First-principles data

When a threefold-coordinated P bonded to two N and one O, in place of a Si dangling bond, near the Si2N2O/Si(001) interface (in the amorphous Si2N2O, 3.4 Å away from interface 2) is calculated with r2SCAN (remark: one site in one model; not checked against measurements), the passivation reaction energy (negative if exothermic) exchanging atoms with black P and Si (Fermi level at mid-gap of Si) is 1.76 eV. When a Si dangling bond (backed by two O and one Si) with P in place of the Si near the interface of SiO2 on Si(111) (1.4 Å into the amorphous SiO2 from interface 1) is calculated with HSE06 (remark: one site in one model; not checked against measurements), the passivation reaction energy (negative if exothermic) exchanging atoms with black P and Si (Fermi level at mid-gap of Si) is 0.60 eV.